DFT results

hybrid DFT (HSE06) gives O interstitial in amorphous In-Ga-O (In:Ga = 3:1) (at a site where it rests at charge 0 as a peroxide ion, with O bonded to In at 2.16 Å, In at 2.25 Å, In at 2.45 Å, and O bonded to Ga at 2.01 Å, In at 2.10 Å) (remark: a learned potential made the glass; not checked against measurements, and a related check on crystals missed; the RPA puts such levels lower in energy; one site in one model) a transition level ε(2−/0) measured down from the CBM of 0.50 eV. HSE06 on r²SCAN geometries predicts that an In atom (bonded to 5 O; 3.15 Å from the defect) at interstitial H (charge +1; as a hydroxyl; nearest metals In at 2.6 Å, In at 2.6 Å, In at 2.8 Å, In at 2.9 Å and In at 3.1 Å) in amorphous In-Ga-Zn oxide (In:Ga:Zn = 3:1:1) (remark: such values missed their lab check, which had only other elements; a learned potential made the glass) has a ¹¹⁵In NMR quadrupolar coupling parameter C_Q of -334 MHz. r²SCAN+rVV10 predicts that one Ne atom in a-TiO2 (at one cell's bottleneck, in a ring of 4 Ti and 4 O atoms, centred 0.99 Å from the nearest atom of the undisturbed glass, closest contact Ne to O 2.19 Å, at the transition state) (remark: a learned potential made the glass; bonds of the glass change) has a Bader topological charge of Ne of -0.06 e, a maximum host-atom displacement of 1.20 Å and a glass deformation energy E_def of 1.06 eV. LAK on r²SCAN geometries predicts that an O atom (bonded to 2 Ga and 1 Zn; 3.49 Å from the defect) at an O vacancy holding two H (charge +2; as one H on metal and a hydroxyl; the missing O was bonded to 1 In, 1 Ga and 1 Zn; nearest metals Ga at 2.1 Å, Zn at 2.5 Å, In at 2.7 Å, Zn at 3.3 Å and Ga at 3.5 Å) in In-Ga-Zn oxide (amorphous, 1:3:6 metal atomic ratio) (remark: such values missed their lab check; a learned potential made the glass) has a ¹⁷O quadrupole coupling constant (C_Q) of 5.02 MHz. transition-state theory on rev-vdW-DF2//r²SCAN+rVV10 predicts that the reaction Mo(C6H6)2 → C12H11Mo* + H* (by C-H scission) at a full inhibitor layer of (dimethylamino)trimethylsilane (bound by SiMe3(NMe2) → SiC5H14N* + ½ H2; 2.0 per nm²) on bare W(110) (1.48 nm² cell, gas at 10 Pa) (remark: not checked against measurements; a structure isn't fully relaxed; the inhibitors move aside, over an unknown barrier; with estimated vibrations) has a decadic logarithm of the reaction probability per incident molecule at 250 °C of -14.8. scalar-relativistic CCSD(T) gives an isolated H⁰–Si⁰ atom pair (lowest electronic state found, spin-unrestricted) (remark: unlike r2SCAN's) a 2M_S at R = 0.5 Å of 1. ωB97M-V//ωB97X-D3(BJ) gives Mn(CO)3⁺ formation from gaseous MnH(CO)3⁺ by neutral loss of H (remark: not checked against measurements; a ground state's spin is unsure) a 0 K dissociation energy of 2.11 eV. hybrid DFT (HSE06) predicts that oxygen vacancy near the a-Al2O3/a-SiO2 interface (0.1 Å into the amorphous SiO2 from interface 2, at a site bonded to 1 Al + 1 Si) (remark: one site in one model; a metastable level; includes a wider rearrangement of the stack; not converged with the cell's size; this method missed its lab check) has an E_t − E_v (+1/0), a-Al2O3 of 1.49 eV, an E_CBM(a-Al2O3) − ε(+1/0) of 3.95 eV, an E_t − E_v (+1/0), a-SiO2 of 1.97 eV and an E_CBM(a-SiO2) − ε(+1/0) of 5.50 eV. LAK + Boltzmann transport predicts that flat, adsorbate-free Si-terminated (10-11) surface of C40-TaSi2 (cut with its top layer 0.50 Å above the next (Si/Ta) layer, primitive surface cell) (remark: the same calculation in r2SCAN missed its lab check on pure metals) has a fraction of drift momentum lost in surface scattering, 1 - p (0 if specular) of 0.613, a resistivity size-effect coefficient per surface, Δρ × t, thick-film limit, average over current directions of 24.37 μΩ cm nm, a (ρ_film − ρ_0)·t/2 for a thick film with two identical surfaces, j ∥ [1-210] of 15.18 μΩ cm nm, a (ρ_film − ρ_0)·t/2 for a thick film with two identical surfaces, j ∥ [10-1-2] of 33.45 μΩ cm nm, a complement of the specularity parameter, 1 - p, before structural relaxation (0 for specular scattering) of 0.601 and an excess resistivity × film thickness per surface, thick-film limit, assuming completely diffuse surface scattering of 39.73 μΩ cm nm. hybrid DFT (HSE06) predicts that the V_{O}–V_{O} complex in α-Al2O3 (R-3c, #167) (charge -1, spin 1/2, about Ci symmetry, nucleus: Al with 6 O at 1.84 to 1.98 Å, 5.52 Å from the atom with the most spin, mean of 2 alike) (remark: the isotropic part lacks core polarization) has a smallest-magnitude principal value of the ²⁷Al hyperfine tensor of 15.4 MHz, a principal ²⁷Al hyperfine coupling of second-largest magnitude of 15.5 MHz and a largest-magnitude principal value of the ²⁷Al hyperfine tensor of 17.4 MHz. B3LYP-D4/C-PCM with no outer waters gives aqueous [VO(H2O2)(O2)(H2O)3]⁺ (distorted pentagonal bipyramidal, singlet, ligand bound by 2 O and 1 OH, protonated at O and coordinated O; ligand, in any protonation state: peroxide) a d(O–H) of the most positively charged hydrogen of 0.978 Å, a ZPE of 303.7 kJ mol⁻¹ and a ligancy of V of 7. hybrid DFT (HSE06) gives an O vacancy with one extra H atom near the interface between (001)-oriented bixbyite In2O3 and an amorphous Al2O3 overlayer (1.2 Å into the amorphous Al2O3 from interface 1) (remark: one site in one model; a lower structure may be missing; the passivant doesn't stay bonded at the defect; includes a wider rearrangement of the stack; its depth differs with its charge; not checked against measurements) a binding energy (positive if bound) relative to interstitial H 4.9 Å into the amorphous Al2O3 (Fermi level at the VBM of bixbyite In2O3) of 0.59 eV and a binding energy (positive if bound) relative to interstitial H 4.9 Å into the amorphous Al2O3 (Fermi level at the CBM of bixbyite In2O3) of 0.59 eV. DD-r²SCAN predicts that S on O's site in InGaZnO4 (P2/m) (with its cations ordered, on the O site with 1 Ga + 3 In neighbours at a mean 2.15 Å, net spin 1 μB at charge +1 and 0 μB at charge 0, in a metastable form at charge +1) (remark: one charge is never the lowest (negative U); such values missed their lab check) has a vertical PL energy, conduction band electron captured by the defect at q = +1 of 1.98 eV, a vertical optical ionization energy, electron to the conduction band, initial charge state 0 of 3.87 eV, a classical (Franck-Condon) emission energy for radiative hole capture at charge 0 of 0.22 eV and a vertical photoionization energy for hole emission from charge state +1 of 2.11 eV. r²SCAN on r²SCAN+rVV10 geometries gives a surface Si atom (bonded to 4 Si; 2.7 Å below the surface's top heavy atom; one of 9 alike) of Si(111), with one CH3 on each top Si atom a Bader atomic charge q(Si) in the electronic ground state of -0.14 e and a Si Bader charge (core-hole state, incl. hole charge) of -1.56 e. HSE06 on r²SCAN geometries predicts that an O vacancy holding one H (charge 0; as H on metal; the missing O was bonded to 3 Ga; nearest metals Ga at 1.8 Å, Ga at 1.9 Å, Ga at 2.3 Å, Ga at 2.9 Å and Ga at 3.3 Å) in Ga-Zn-O in the amorphous phase (Ga:Zn at. ratio 5:1) (remark: not checked against measurements; a learned potential made the glass; this form is never the stable one in HSE06) has an rms width of the whole ESR spectrum from In, Ga and H hyperfine coupling of 71.9 mT, a standard deviation of the full EPR spectrum due to In, Ga and H hyperfine splittings excluding the largest-contributing nucleus of 25.1 mT and a participation ratio (PR) of the spin density as a fraction of a roughly 170-atom cell of 0.038. DFT (r2SCAN) predicts that an O atom (of a hydroxyl; neighbours Zn at 2.03 Å (which has 4 O), In at 2.14 Å (6 O), In at 2.44 Å (6 O); H at 0.973 Å; 0.97 Å from the defect) at interstitial H (charge +1; as a hydroxyl; nearest metals Zn at 2.4 Å, In at 2.6 Å, In at 2.6 Å, Ga at 2.9 Å and Ga at 3.0 Å) in amorphous In-Ga-Zn oxide (In:Ga:Zn = 1:2:1) (remark: not checked against measurements; a learned potential made the glass; without the cell's charged background, about 0.2 eV higher per unit of positive charge; with the core hole its sign may differ) has an initial-state chemical shift of the O 1s binding energy from its mean in the defect-free film of 0.34 eV and an initial-state O 1s core-level binding energy shift relative to the same atom in the defect-free structure of 0.90 eV. optB88-vdW//r²SCAN+rVV10 gives the reaction Hf(NMe2)4 → Hf(NMe2)3* + NMe2* (Hf(NMe2)4 = tetrakis(dimethylamido)hafnium) at a full inhibitor layer of trimethoxy(propyl)silane (bound by Si(nPr)(OMe)3 → SiC6H15O3* + ½ H2; 1.9 per nm²) on clean ruthenium (0001) surface (1.57 nm² cell) (remark: not checked against measurements; from a constrained structure, not a true saddle) a transition-state energy relative to the separated reactants of 1.84 eV, a reaction barrier from the adsorbed state of 2.80 eV and a change in transition-state energy due to the inhibitor (inhibited − uninhibited, most favorable site on each) of 4.40 eV. PBE0-D3(BJ)/SMD//B3LYP-D4 gives the aqueous cleavage of the Si-N bond of Si(NH2)3-NHSi(NH2)3 (a cluster model of silicon nitride) by HF2⁻ (3 further explicit waters, etchant at 1 mol/L, associative path) (remark: this method missed its lab check) a ΔG(isolated reactants → Si–N cleavage TS4) at 25 °C of 11.1 kJ mol⁻¹ and a Gibbs free energy change from the separated reactants to the product complex at 25 °C of -49.9 kJ mol⁻¹. rev-vdW-DF2//r²SCAN+rVV10 predicts that the reaction Ru(cymene)(chd) → Ru(cymene)* + chd (Ru(cymene)(chd) = (1,3-cyclohexadiene)(p-cymene)ruthenium) on a-HfO2 with an OH site density of 6.7 sites/nm² (1.19 nm² cell) (remark: not checked against measurements; one patch of a glass that a learned potential made) has a ΔE, separated reactants → adsorbed products of 1.64 eV, a ΔE_r for non-interacting reactants going to non-interacting products of 2.08 eV, an energy of the separated products relative to the separated reactants, with surface annealing of 1.62 eV and an energy cost of desorbing the volatile by-product of 0.44 eV. hybrid DFT (HSE06) gives a V_O filled by one H in amorphous Ga-Zn-O, Ga:Zn = 1:2 (mean over 4 sites with 1 Ga + 2 Zn around the site, Fermi level at the conduction band minimum, against ½O2 and ½H2) (remark: a learned potential made the glass; not checked against measurements; some of its traps are shallow in r2SCAN, and may ionise in a larger cell) a defect formation energy E^f[X^q] for q = -1 of 4.34 eV. harmonic transition-state theory on RPBE//rev-vdW-DF2 predicts that CH3N(a) → CH2N(a) + H(a) on CoAl(110)-Al/Co has a 200 °C forward rate constant, log10(k/s⁻¹) of 8.3, a 300 °C forward rate constant, log10(k/s⁻¹) of 9.0, a 400 °C forward rate constant, log10(k/s⁻¹) of 9.5 and a log10 of the reverse rate coefficient in s⁻¹ per surface site at 300 °C, for unit coverages of the reacting species of 5.6. PBEsol with a finer k-mesh on r²SCAN+rVV10 geometries gives a shorted capacitor of monoclinic (P21/c) ZrO2 (001) between Ti-ended TiN(111) electrodes (8 cation planes thick, clamped to the polar phase's lattice, twofold axis a along the polar phase's long axis, rock-salt TiN strained to fit the film, abrupt single-domain model) (remark: not checked against measurements) an E − E_polar for the same capacitor stack of -16 meV per formula unit. scalar-relativistic r²SCAN predicts that an isolated pair of neutral Na and Se atoms (lowest electronic state found, spin-unrestricted) has a 2M_S at R = 1.8 Å of 1, a 2M_S at R = 2 Å of 1 and a 2M_S at R = 2.2 Å of 1. PBE0-D3(BJ)//ωB97X-D3(BJ) predicts that the gas-phase ion-pair formation e⁻ + Zn(NHMe)2 → Zn(NHMe)⁻ + NHMe⁺ (rearranged) + e⁻ (remark: not checked against measurements) has a minimum energy thermochemically required for the reaction at 0 K of 8.01 eV. rev-vdW-DF2 predicts that the transition state for diffusion of S into the Si-terminated tetragonal MoSi2(112) surface (1.2 S atoms/nm², between its most stable site on the surface and that up to 2.15 Å deep) (remark: the saddle leads to a state with a displaced host atom) has a maximum displacement of the host atoms of 1.11 Å and a lattice distortion energy of the host of 4.98 eV. optB88-vdW//r²SCAN+rVV10 predicts that an inhibitor layer of HCOOH (bound by HCOOH + OH* → CHO2* + H2O) on methylated amorphous SiO2 with 2.8 Si-CH3/nm² and 1.4 OH/nm² (model of SiOCH) (1.45 nm² cell) (remark: r2SCAN+rVV10 missed its lab check on layers' densities and losses; another form might fill its gaps; one patch of a glass that a learned potential made; the full layer is unfavourable at 200 °C and 100 Pa; the slab may have a lower form) has a saturation uptake per unit area, until sites run out or further molecules gain over 0.5 eV less than the first of 1.4 molecules per nm². optB88-vdW//rev-vdW-DF2 gives the reaction CH3NH* → CH3* + NH* on Al/Sc-terminated Al3Sc(111) (remark: the same calculation in rev-vdW-DF2 missed its lab check) a transition-state energy relative to the adsorbed reactant of 1.28 eV. r²SCAN-D4/SMD//B3LYP-D4 predicts that the aqueous cleavage of the Si-N bond of Si(NH2)F2-NH2 (a cluster model of silicon nitride) by OH⁻ (3 further explicit waters, etchant at 1 mol/L, associative path) (remark: this method missed its lab check) has a Gibbs energy change ΔG for forming the prereaction complex from the separated reactants at 25 °C of 30.0 kJ mol⁻¹, a free energy of TS1 (Si–O formation with H transfer) relative to the isolated reactants at 25 °C of 39.6 kJ mol⁻¹, a relative free energy ΔG of the adduct IM1 at 25 °C (separated reactants taken as zero) of -38.3 kJ mol⁻¹, a relative Gibbs energy of TS2 (hydrogen transfer, 25 °C, separated reactants as zero) of -24.2 kJ mol⁻¹, a Gibbs free energy of the second intermediate (adduct) relative to the separated reactants at 25 °C of -30.4 kJ mol⁻¹ and a Gibbs free energy of TS3 (Si-N bond cleavage and H transfer) relative to the separated reactants at 25 °C of -17.6 kJ mol⁻¹. DFT (LDA) predicts that Ge-doped antipolar orthorhombic Pbca Hf0.5Zr0.5O2 with 6.25% of the cation sites occupied by Ge (clamped to the polar phase's (001) plane at -2% biaxial strain, in its own lowest orientation, one quasi-random Hf15Zr15Ge2O64 cell) (remark: not checked against measurements) has a smallest of the three pseudocubic lattice parameters of 4.877 Å, an intermediate pseudo-cubic cell parameter of 5.056 Å and a max(a_pc, b_pc, c_pc) of 5.110 Å. r²SCAN+rVV10 gives Cl2 adsorbed on bare CoSi2(111), ending in a Si-Co-Si trilayer (coverage 0.91 per nm², reacted: split into 2 × Cl (on Co and Si), 1 Cl-Cl bond opened) (remark: not checked against measurements) a reactive adsorption energy from the gas (negative if exothermic) of -4.30 eV. DFT-PBEsol gives a 6-atom Co cluster on monolayer 1T-PtSe2 (lowest form found, unreacted with the surface) (remark: the same calculation in r2SCAN+rVV10 missed its lab check; a larger cell may hold a lower, longer shape; rests on an intact structure that is metastable against reacting with the surface; the program warned about an electronic state; a cluster changed between flat and heaped in this method; the flat form isn't level) a per-atom dissociation energy of the supported cluster into isolated adatoms of 0.82 eV, an energy to remove one atom from the cluster as an isolated adatom of 1.28 eV, a formation energy per atom relative to the bulk metal of 1.93 eV, an E_b/n relative to isolated gas-phase atoms (positive = bound) of 3.88 eV and a binding energy relative to separate adsorbed clusters of 4 and 2 atoms (positive if bound) of 1.99 eV. r²SCAN-D4//ωB97X-D3(BJ) gives the gas-phase dissociative ionization e⁻ + Ni(CO)3(OH2) → Ni(CO)2(OH2)⁺ + CO + 2 e⁻ (remark: not checked against measurements; the double hybrid and the other functionals disagree) a minimum energy thermochemically required for the reaction at 0 K of 8.82 eV.